{"compound": "ordered Hf₀.₅Zr₀.₅Se₅", "space_group": "Amm2", "method": "optB88-vdW", "atomic volume [Å3/atom]": 27.1}
{"compound": "Ba₂AgO₆I", "space_group": "R3̄", "system": "neutral Ag_I center, 40-site supercell, all Δμ = 0 relative to the elemental phases", "method": "r²SCAN", "remark": "doubtful", "energy of formation [eV]": 4.53}